Rh2PtAl (space group P4/mmm)
functional: DFT-HSE06
lowest Γ-point phonon frequency excluding acoustic modes (imaginary reported as negative): 129.0 cm^-1

Cu2Au3Sn (space group C2/m)
functional: DFT-r2SCAN
remark: doubtful: it relaxed to a cell whose proportions differ from the given one's by over 8%
atomic volume: 17 Å^3/atom

VMo2S4 (space group C2/m)
functional: DFT-PBEsol
remark: not the ground state
magnetic moment: 0.2 μB per atom

TaSnSe2 (space group P-6m2)
functional: SCAN+rVV10
formation energy per atom: -0.6 eV/atom